{"compound": "NbGe₂ (niobium germanide)", "space_group": "I4/mmm", "method": "r2SCAN", "remark": "metallic, and in good metals electrons carry most of the heat", "electronic thermal conductivity by Wiedemann Franz at 300 K [W/(m K)]": 59, "bulk over shear modulus": 1.23, "longitudinal sound speed [km/s]": 6.25, "transverse sound speed [km/s]": 3.91, "mean sound speed [km/s]": 4.30, "Debye temperature [K]": 506, "minimum lattice thermal conductivity [W/(m K)]": 1.2}
{"compound": "Y-Rh-Au-Al compound Y₂RhAuAl₄", "space_group": "Amm2", "method": "r2SCAN", "remark": "metallic, and in good metals electrons carry most of the heat", "electronic thermal conductivity by Wiedemann Franz at 300 K [W/(m K)]": 24, "bulk over shear modulus": 1.74, "longitudinal sound speed [km/s]": 5.21, "transverse sound speed [km/s]": 2.97, "mean sound speed [km/s]": 3.31, "Debye temperature [K]": 368, "minimum lattice thermal conductivity [W/(m K)]": 0.87}
{"compound": "W-Rh compound WRh", "space_group": "P4/mmm", "method": "r2SCAN", "remark": "metallic, and in good metals electrons carry most of the heat", "electronic thermal conductivity by Wiedemann Franz at 300 K [W/(m K)]": 100, "bulk over shear modulus": 1.89, "longitudinal sound speed [km/s]": 5.77, "transverse sound speed [km/s]": 3.21, "mean sound speed [km/s]": 3.58, "Debye temperature [K]": 436, "minimum lattice thermal conductivity [W/(m K)]": 1.1}
{"compound": "Ti-Al compound TiAl₇", "space_group": "Fm3̄m", "method": "r2SCAN", "remark": "metallic, and in good metals electrons carry most of the heat", "electronic thermal conductivity by Wiedemann Franz at 300 K [W/(m K)]": 38, "bulk over shear modulus": 2.96, "longitudinal sound speed [km/s]": 6.91, "transverse sound speed [km/s]": 3.34, "mean sound speed [km/s]": 3.75, "Debye temperature [K]": 445, "minimum lattice thermal conductivity [W/(m K)]": 1.2}
{"compound": "NbWB (niobium tungsten boride)", "space_group": "Cmcm", "method": "r2SCAN", "remark": "metallic, and in good metals electrons carry most of the heat", "electronic thermal conductivity by Wiedemann Franz at 300 K [W/(m K)]": 55, "bulk over shear modulus": 1.60, "longitudinal sound speed [km/s]": 6.59, "transverse sound speed [km/s]": 3.84, "mean sound speed [km/s]": 4.26, "Debye temperature [K]": 541, "minimum lattice thermal conductivity [W/(m K)]": 1.4}
{"compound": "PdPtSi₂ (palladium platinum silicide)", "space_group": "P2₁/m", "method": "r2SCAN", "remark": "metallic, and in good metals electrons carry most of the heat", "electronic thermal conductivity by Wiedemann Franz at 300 K [W/(m K)]": 40, "bulk over shear modulus": 2.30, "longitudinal sound speed [km/s]": 5.27, "transverse sound speed [km/s]": 2.76, "mean sound speed [km/s]": 3.09, "Debye temperature [K]": 374, "minimum lattice thermal conductivity [W/(m K)]": 0.99}
{"compound": "CaCoSi", "space_group": "P4/nmm", "method": "r²SCAN+rVV10", "remark": "metallic, and in good metals electrons carry most of the heat", "electronic thermal conductivity by Wiedemann Franz at 300 K (r2SCAN) [W/(m K)]": 36, "bulk over shear modulus": 1.17, "longitudinal sound speed [km/s]": 5.18, "transverse sound speed [km/s]": 3.28, "mean sound speed [km/s]": 3.60, "Debye temperature [K]": 404, "minimum lattice thermal conductivity [W/(m K)]": 0.92}
{"compound": "CaCu2Ge2", "space_group": "I4/mmm", "method": "r2SCAN", "remark": "metallic, and in good metals electrons carry most of the heat", "electronic thermal conductivity by Wiedemann Franz at 300 K [W/(m K)]": 74, "bulk over shear modulus": 1.93, "longitudinal sound speed [km/s]": 4.97, "transverse sound speed [km/s]": 2.75, "mean sound speed [km/s]": 3.07, "Debye temperature [K]": 354, "minimum lattice thermal conductivity [W/(m K)]": 0.87}